Calculated properties

## (CH₃)₃CN adsorbed on the Mo(110) surface precovered with 9.1 × 10^14 O atoms/cm², 1.75 nm² cell
rev-vdW-DF2 results
remark: this method missed its lab check on clean surfaces; the clean surface's cell may differ in width
ΔΔE_ads vs. clean surface (positive = weaker binding): 0.37 eV

## Ru(dmbd)(CO)3 adsorbed on Ru(0001) precovered with 1.3 dmbd per nm², 1.59 nm² cell, dmbd: 2,3-dimethylbutadiene
r²SCAN+rVV10//rev-vdW-DF2 results
remark: the same calculation in rev-vdW-DF2 missed its lab check on clean surfaces; a ligand is bound by another atom than usual; an adsorbed state may be short-lived
ΔΔE_ads vs. clean surface (positive = weaker binding): 0.07 eV

## H₂ adsorbed on the (111) face of rhodium already covered with 1.3 cyclopentadienyl ligands per square nanometer, 1.57 nm² cell
RPBE//rev-vdW-DF2 results
remark: the same calculation in rev-vdW-DF2 missed its lab check on clean surfaces; it may split as it lands; the clean surface's cell may differ in width
ΔΔE_ads vs. clean surface (positive = weaker binding): 0.09 eV